First-principles data

amorphous In-Ga-Zn oxide (In:Ga:Zn = 3:1:2), In atom (bonded to 5 O; to 6 O without the defect; 3.60 Å from the defect) at an O vacancy holding one H (charge -1; as H on metal; the missing O was bonded to 1 In, 1 Ga and 2 Zn; nearest metals Zn at 1.9 Å, Ga at 1.9 Å, Zn at 2.4 Å, In at 3.2 Å and Ga at 3.4 Å) / HSE06 on r2SCAN geometries (remark: such values missed their lab check, which had only other elements; a learned potential made the glass; it may ionize in a larger cell; metals trap two of the electrons, and in HSE06 such forms are almost never as stable as charge +1) / QCC C_Q for In-115: 320 MHz
clean CoSi2(111) surface with Si–Co–Si trilayer termination, C atom (in C2H3O; bonded to 3 H and C) of reacted acetic acid (split into C2H3O (on Co and Si) and OH (on Si)), coverage 0.91 per nm² / r2SCAN on r2SCAN+rVV10 geometries (remark: other products may be lower) / ground-state Bader charge of C: -0.02 e / C Bader charge (core-hole state, incl. hole charge): -1.13 e / increase in the adsorbate's Bader electron population with the core hole (an overestimate of the charge transfer): 0.59
the gas-phase dissociation Fe(allyl)⁻ → Fe + allyl⁻ / ωB97M-V//ωB97X-D3(BJ) (remark: not checked against measurements) / 0 K dissociation energy: 1.51 eV
β-Si3N4, Fe at an interstitial site, charge -2, spin 1, about Cs symmetry, nucleus: Si with 4 N at 1.79 to 1.89 Å and 1 Fe at 2.29 Å, 2.29 Å from the atom with the most spin, mean of 2 alike / hybrid DFT (HSE06) (remark: the isotropic part lacks core polarization) / isotropic hyperfine interaction with the ²⁹Si nucleus: 67.4 MHz / ²⁹Si anisotropic HFCC A_aniso (A∥ = A_iso + 2A_aniso): 2.59 MHz
SiO2(101) (α-cristobalite, single SiOH: 4.9 nm⁻²), C atom (in C7H15N2, which has no bond to the surface; bonded to 3 H and C; one of 2 alike) of reacted N,N'-dimethyl-2,4-pentanediimine (enamine) (turned into C7H15N2 (with H from the slab, with no bond to the surface)), coverage 0.61 per nm² / r2SCAN ΔSCF on r2SCAN+rVV10 geometries (remark: not checked against measurements; other products may be lower) / core-level C 1s binding-energy shift (relative to C bonded to 3 H and C in gaseous Hnacnac, 1.50 Å from its heavy neighbour): 0.47 eV / initial-state part of the C 1s shift (relative to C bonded to 3 H and C in gaseous Hnacnac, 1.50 Å from its heavy neighbour): 1.07 eV / final-state (screening) part of the C 1s shift (relative to C bonded to 3 H and C in gaseous Hnacnac, 1.50 Å from its heavy neighbour): -0.60 eV
ZrN (Fm-3m), free-standing 0.92 nm thick (100) film, 4 atomic layers, 300 K, current along [001] / RPBE on rescaled r2SCAN geometries (remark: not checked against measurements) / ballistic conductance normalised to width: 11.1 G₀/nm / Sharvin conductance per unit cross section GSh/A: 0.935 ×10¹⁵ S/m² / area-normalized ballistic conductance relative to bulk: 0.908 / σ/σ_bulk (same constant τ): 0.773
gaseous Mo(N(CH3)2)Cl3 / ωB97M-V//ωB97X-D3(BJ) / ground-state spin multiplicity (2S+1): 3
T-phase (P42/nmc) ZrO2 (112) film with 8 layers of metal ions and vacuum on both sides, indexed on a 3.6 × 3.6 × 5.2 Å cell, with 2 H2O taken up on each face per 37 Å² cell / LDA on r2SCAN+rVV10 geometries (remark: not checked against measurements; it may have no barrier to the lower form; only metastable) / E_form from bulk monoclinic P21/c and free molecular H2O at 0 K: 78.3 meV per cation
the gas-phase dissociative ionization e⁻ + GeCl(OEt) → Ge(OEt)⁺ + Cl + 2 e⁻ / CCSD(T)//ωB97X-D3(BJ) (remark: not checked against measurements) / thermodynamic threshold (T = 0 K): 10.64 eV
Cl_i in low-density a-InGaZnO4 (ρ = 5.53 g/cm³), at a site where it rests at charge -1 as a chloride ion, with Cl bonded to Ga at 2.45 Å, In at 2.65 Å, In at 2.98 Å, Fermi level at the conduction band minimum, against ½Cl2 / DD-PBE0 (remark: a learned potential made the glass; not checked against measurements; one site in one model) / formation energy of the defect in the -1 charge state: -1.81 eV
Pca2₁ Hf0.5Zr0.5O2, (111) film at -3% biaxial strain, one quasi-random Hf16Zr16O64 cell, uniform polarization reversal with the polar and spacer layers swapping roles / HSE06 on r2SCAN+rVV10 geometries / calculated E_gap (at the transition state): 5.9 eV
gas-phase reaction Si5H12 + NH3 → Si(SiH3)3(NH2) + SiH4 / ωB97M-V//PBE0-D3(BJ) (remark: not checked against measurements) / reaction enthalpy ΔHr at T = 298 K: -16.5 kJ/mol / reaction free energy at 298 K and 1 bar: -20 kJ/mol / reaction free energy at 500 K and 1 bar: -24 kJ/mol / reaction free energy at 700 K and 1 bar: -30 kJ/mol
CF3 on clean NiAl(110), coverage 1.08 per nm², intact / rev-vdW-DF2 (remark: the same calculation in r2SCAN+rVV10 missed its lab check; at best metastable, as a reacted form is lower in r2SCAN+rVV10) / adsorption energy, defined as E(adsorbate/surface) − E(surface) − E(free adsorbate): -1.63 eV
V_O in a-In-Ga-Zn-O (In:Ga:Zn = 2:1:1), mean over 3 sites with 2 In + 1 Ga around the O site / hybrid DFT (HSE06) (remark: a learned potential made the glass; not checked against measurements) / Em,min for one vacancy hop, q = +2: 0.69 eV
LiNbO3 (#161), LiNbO3-type structure, in tension along [0001], other stresses relaxed / DFT (r2SCAN) (remark: past the first instability in r2SCAN) / minimum phonon frequency over q-points commensurate with a small supercell at a tensile strain of 12.5% (excluding acoustic modes at Γ, imaginary given as negative): 2.80 THz / minimum phonon frequency over q-points commensurate with a small supercell at a tensile strain of 15% (excluding acoustic modes at Γ, imaginary given as negative): 2.31 THz / minimum phonon frequency over q-points commensurate with a small supercell at a tensile strain of 17.5% (excluding acoustic modes at Γ, imaginary given as negative): 1.62 THz
pseudomorphic Re on clean W-terminated WC(0001), 2 monolayers / r2SCAN+rVV10 / Φ: 4.84 eV / minimum first-layer–substrate W distance: 2.86 Å / QTAIM (Bader) charge per atom of the first layer: -0.11 e / top-layer spin magnetic moment per atom (Hirshfeld, absolute value): 0.00 μB / top-layer d-band centroid relative to the Fermi energy: -0.37 eV